DFT results

Crystal  Symmetry  Functional  Valence band edge splitting ΔE_v between spin channels [eV]  Opposite-spin conduction band edge above the CBM [eV]
Na1 O12 Pu3 Rb4  C2/m, monoclinic  r²SCAN+U  0.58  0.36